{"compound": "Co₃Ge₂", "space_group": "Cmcm, #63", "method": "r2SCAN", "mean Bader atomic volume of cobalt [Å3]": 11.6, "mean Bader atomic volume of germanium [Å3]": 13.8}